DFT results

HSE12s gives GaSn<sub>2</sub>CuO<sub>4</sub> (space group C2/m, No. 12) (uniaxial strain ∥ [001]: +3%) a calculated band gap of 2.04 eV. Experimentally, PbO2 (β, P42/mnm) at ambient pressure has an optical gap of 1.7 eV. PBEsol predicts that PbO<sub>2</sub> (space group Pnnm, No. 58) (under 4.5 GPa pressure) has a calculated band gap of 0.21 eV.